[DFT (r2SCAN)] zincblende InP (F4̄3m), defect pair of a phosphorus-on-indium antisite and cadmium replacing indium (PIn–CdIn), charge -1, C1 symmetry, local vibrational mode: the 5th highest of 10, mostly of atoms other than the defect's P, in a phonon gap: fractional contribution to the mode kinetic energy from one P neighbor 2.23 Å from the defect's P = 0.59, fractional contribution to the mode kinetic energy from one P neighbor 2.26 Å from the defect's P = 0.10, fractional contribution to the mode kinetic energy from one P neighbor 2.28 Å from the defect's P = 0.04, kinetic energy distribution (KED) fraction for the P atom in the defect = 0.04, squared amplitude of the normalized mass-weighted eigenvector on a P atom close to the defect = 0.03
[DFT (r2SCAN)] wurtzite GaN (P63mc), B on Ga's site next to interstitial Be, charge 0, C1 but nearly Cs symmetry, local vibrational mode: the 9th highest of 13, in a phonon gap: kinetic energy distribution (KED) fraction for the B atom in the defect = 0.33, fraction of the mode's kinetic energy on an N atom 1.52 Å from the defect's B (larger fraction of 2 such atoms) = 0.16, fraction of the mode's kinetic energy on an N atom 1.52 Å from the defect's B (smaller fraction of 2 such atoms) = 0.13, kinetic energy distribution (KED) fraction for the Be atom in the defect = 0.07, mode kinetic energy fraction on N at 1.43 Å from the defect's B = 0.05, mode kinetic energy fraction on N at 1.65 Å from the defect's Be = 0.04
[DFT (r2SCAN)] 4H-SiC (P63mc), Mg on Si's site next to P on C's site, 4H polytype, charge -1, C3v symmetry, local vibrational mode: the 4th highest of 5, mostly of atoms other than the defect's Mg, 2-fold degenerate, in a phonon gap: mode KE fraction on one C (2.57 Å from defect Mg) = 0.47, largest single-atom fractional contribution to the mode kinetic energy among the 3 C neighbors 2.04 Å away from the Mg of the defect = 0.07, 2nd largest fractional contribution to the mode kinetic energy among the 3 C neighbours 2.04 Å away from the Mg of the defect = 0.07, squared amplitude of the normalised mass-weighted eigenvector on a C atom 2.04 Å from the defect Mg, 3rd largest of 3 such values = 0.05, fraction of the mode's kinetic energy on a nearby Si atom (larger contribution of 2 such atoms) = 0.04, kinetic energy distribution (KED) fraction for the Mg atom in the defect = 0.04
[DFT (r2SCAN)] bixbyite Y₂O₃, defect pair of a hydrogen interstitial defect and silicon replacing yttrium (Hᵢ–Si_Y), charge 0, C3 symmetry, local vibrational mode: the highest of 4, mainly a stretch of Si-H (remark: the structure may be metastable in r2SCAN): kinetic energy distribution (KED) fraction for the H atom in the defect = 0.97, kinetic energy distribution (KED) fraction for the Si atom in the defect = 0.03, angular deviation from ⟨111⟩ of the motion of the hydrogen atom in the defect = 0 deg